{"formula": "tetragonal Y2RhIr3Ge4 (yttrium rhodium iridium germanide)", "sg": "P-4m2", "xc": "DFT (r2SCAN)", "yttrium 4d occupation number per atom": 2.0, "normalized first moment of the occupied Y 4d projected density of states about EF [eV]": -2.76, "rhodium 4d occupation number per atom": 8.4, "normalized first moment of the occupied Rh 4d projected density of states about EF [eV]": -2.88, "iridium 5d occupation number per atom": 8.1, "normalized first moment of the occupied Ir 5d projected density of states about EF [eV]": -3.15}
{"formula": "tetragonal ZrZn7 intermetallic", "sg": "P4/mmm", "xc": "DFT (r2SCAN)", "zirconium 4d occupation number per atom": 4.2, "normalized first moment of the occupied Zr 4d projected density of states about EF [eV]": -2.14, "zinc 3d occupation number per atom": 10, "normalized first moment of the occupied Zn 3d projected density of states about EF [eV]": -7.94}